- wurtzite AlN (space group P63mc), Ca on Al's site next to Ga on Al's site, charge +1, spin 1, about C1 symmetry, nucleus: N with 3 Al at 1.91 to 1.94 Å and 1 Ca at 2.23 Å, 3.75 Å from the atom with the most spin: r2SCAN on HSE06 geometries e²Qq/h (¹⁴N) 4.67 MHz, atomic spin population (Voronoi partitioning) 0.688 electrons